Calculated properties

Compound & System & Theory & Remark & Result \\
\hline
otherwise chlorine-terminated Si(001)-2×1 surface & reaction SiH3Cl(g) → SiH3* + Cl* (dissociative adsorption) at the two atoms of one dimer (bare Si and bare Si), 2.36 nm² surface cell & r2SCAN+rVV10 & - & Si-Si distance at the transition state (a bond that the reaction forms) 2.93 Å; Cl-Si distance at the transition state (a bond that the reaction forms) 2.23 Å; Si-Cl distance at the transition state (a bond that the reaction breaks) 2.32 Å \\
otherwise H-passivated Si(001)-2×1 surface & reaction SiHCl3(g) → SiCl3* + H* (dissociative adsorption; SiCl3 goes to the Si atom and H to the Ge atom) at the two atoms of one dimer (bare Si and bare Ge), surface cell area 2.36 nm² & r2SCAN+rVV10 & - & Si-Si distance at the transition state (a bond that the reaction forms) 2.97 Å; H-Ge distance at the transition state (a bond that the reaction forms) 1.81 Å; Si-H distance at the transition state (a bond that the reaction breaks) 1.57 Å; lower bound on the transition state's imaginary frequency 123 cm-1 \\
clean Si(001)-(2×1) with one top-layer C neighbour that is not bonded to the reaction site, at the nearest like site & reaction SiH4(g) → SiH3* + H* (dissociative adsorption) at the two atoms of one dimer (bare Si and bare Si), surface cell area 2.36 nm² & r2SCAN+rVV10 & - & Si-Si distance at the transition state (a bond that the reaction forms) 2.83 Å; H-Si distance at the transition state (a bond that the reaction forms) 1.61 Å; Si-H distance at the transition state (a bond that the reaction breaks) 1.70 Å; lower bound on the transition state's imaginary frequency 155 cm-1 \\
clean Si0.75Ge0.25(001)-(2×1) strained to Si (−1.0%) & reaction SiH3CH3(g) → SiH2CH3* + H* (dissociative adsorption) at the two atoms of one dimer (bare Si and bare Si), surface cell area 2.36 nm² & r2SCAN+rVV10 & one random arrangement of the alloy & Si-Si distance at the transition state (a bond that the reaction forms) 2.78 Å; H-Si distance at the transition state (a bond that the reaction forms) 1.59 Å; Si-H distance at the transition state (a bond that the reaction breaks) 1.75 Å; lower bound on the transition state's imaginary frequency 149 cm-1 \\